Formula  Space group  Case  Method  Remark  Energy of formation [eV]
NaAlPO4F  C2/c  neutral oxygen self-interstitial, 48-atom simulation cell, with respect to the elemental phases  TM  doubtful: it includes the strain energy of another functional's geometry  2.2
La<sub>2</sub>Au<sub>3</sub>Al<sub>4</sub>Si<sub>2</sub>  #65  neutral B interstitial, 33-atom supercell, referenced to the pure elements  MACE-MPA-0 (machine-learned potential)  -  1.4